{"compound": "HfSiC2", "space_group": "P6_3mc", "method": "PBE0@PBE", "theoretical E_gap [eV]": 2.49}
{"compound": "Pb2LaTaO6", "space_group": "Pmm2", "method": "PBE0@PBE", "theoretical min. direct gap [eV]": 3.851}
{"compound": "chalcopyrite CGSe", "space_group": "I-42d", "lab value": "band gap = 1.7 eV (chalcopyrite, 298 K)", "method": "PBE+D3(BJ)", "remark": "doubtful: the gap is so narrow that the bands may be crossed or inverted", "theoretical min. direct gap [eV]": 0.096}
{"compound": "SnSi4C5", "space_group": "P3m1", "system": "-2% uniaxial strain along [1-100]", "method": "GFN1-xTB (tight binding)", "theoretical E_gap [eV]": 1.63}